Calculated properties

According to r²SCAN, the (001) surface of KSn3As3 (Pnma) has a r2SCAN energy change on adsorption of CO2 without dissociation of -0.25 eV.
According to r²SCAN, the (001) surface of SrCu9Si4 (I4/mcm) has a r2SCAN energy change on adsorption of CO2 without dissociation of -0.66 eV.
According to r²SCAN, a (111) slab of YIn2Sn intermetallic (P4/mmm, #123) has a r2SCAN energy change on adsorption of CO2 without dissociation of -0.32 eV.
At the r²SCAN level, a (116) slab of ScInSn intermetallic (I41/amd, #141) shows a r2SCAN energy change on adsorption of CO2 without dissociation of -1.74 eV.